Simulation summary

We ran PBEsol+DMFT on LaPdAsF (space group P4/nmm, tetragonal) and found that its maximum PM-phase persistent d-shell moment is 0.050 μB, its maximum short-time (τ = 0) d-shell moment is 0.757 μB and its quasiparticle mass enhancement factor m*/mb is 1.026. When NiIn6 (space group P4/mmm, tetragonal) is calculated with PBEsol+DMFT, the maximum PM-phase persistent d-shell moment is 0.054 μB, the maximum short-time (τ = 0) d-shell moment is 0.943 μB and the quasiparticle mass enhancement factor m*/mb is 1.075. When MnCoNi10 (space group C2/m, monoclinic) is calculated with PBEsol+DMFT, the maximum PM-phase persistent d-shell moment is 3.537 μB and the maximum short-time (τ = 0) d-shell moment is 3.696 μB. We ran PBEsol+DMFT on cubic BaFeO3 (ε_biax = +2.4% in the (111) plane, all other strains zero) and found that its maximum PM-phase persistent d-shell moment is 3.877 μB and its maximum short-time (τ = 0) d-shell moment is 4.024 μB. When KNi2Se2 (space group I4/mmm, tetragonal) (P = 4 GPa) is calculated with PBEsol+DMFT, the maximum PM-phase persistent d-shell moment is 0.211 μB, the maximum short-time (τ = 0) d-shell moment is 1.043 μB and the quasiparticle mass enhancement factor m*/mb is 1.641. We ran PBEsol+DMFT on HfNbP (space group P-62m, hexagonal) and found that its maximum PM-phase persistent d-shell moment is 0.218 μB, its maximum short-time (τ = 0) d-shell moment is 1.740 μB and its quasiparticle mass enhancement factor m*/mb is 1.118. When AlRhNiZn (space group Imm2, orthorhombic) is calculated with PBEsol+DMFT, the maximum PM-phase persistent d-shell moment is 0.075 μB, the maximum short-time (τ = 0) d-shell moment is 1.067 μB and the quasiparticle mass enhancement factor m*/mb is 1.190. We ran PBEsol+DMFT on VTaGe4 (space group P-1, triclinic) and found that its maximum PM-phase persistent d-shell moment is 0.208 μB, its maximum short-time (τ = 0) d-shell moment is 1.900 μB and its quasiparticle mass enhancement factor m*/mb is 1.148. When Mg2PdO4 (space group Cmmm) is calculated with PBEsol+DMFT, the maximum PM-phase persistent d-shell moment is 0.000 μB and the maximum short-time (τ = 0) d-shell moment is 1.098 μB. When WRh2Al3 (space group P4/mmm) is calculated with PBEsol+DMFT, the maximum PM-phase persistent d-shell moment is 0.045 μB, the maximum short-time (τ = 0) d-shell moment is 1.106 μB and the quasiparticle mass enhancement factor m*/mb is 1.033. We ran PBEsol+DMFT on MnAu2 (space group Immm, orthorhombic) (lattice parameters set to MnPt2 values) and found that its maximum PM-phase persistent d-shell moment is 3.717 μB and its maximum short-time (τ = 0) d-shell moment is 3.826 μB. We ran PBEsol+DMFT on eta-manganese(II) nitride (biaxially strained by +1.5% in the (001) plane) and found that its maximum PM-phase persistent d-shell moment is 4.299 μB and its maximum short-time (τ = 0) d-shell moment is 4.388 μB. When TiInSeS (space group R3m, rhombohedral) is calculated with PBEsol+DMFT, the maximum PM-phase persistent d-shell moment is 0.190 μB, the maximum short-time (τ = 0) d-shell moment is 1.539 μB and the quasiparticle mass enhancement factor m*/mb is 1.150. We ran PBEsol+DMFT on La2Rh4NiPdB2 (space group I4/mmm, tetragonal) and found that its maximum PM-phase persistent d-shell moment is 0.037 μB, its maximum short-time (τ = 0) d-shell moment is 1.201 μB and its quasiparticle mass enhancement factor m*/mb is 1.090. When V10CrMo (space group C2/m, monoclinic) is calculated with PBEsol+DMFT, the maximum PM-phase persistent d-shell moment is 0.363 μB, the maximum short-time (τ = 0) d-shell moment is 2.028 μB and the quasiparticle mass enhancement factor m*/mb is 1.325. We ran PBEsol+DMFT on Cd2Mn5Te7 (space group R3m, rhombohedral) (remark: not the ground state) and found that its maximum PM-phase persistent d-shell moment is 4.822 μB and its maximum short-time (τ = 0) d-shell moment is 4.840 μB.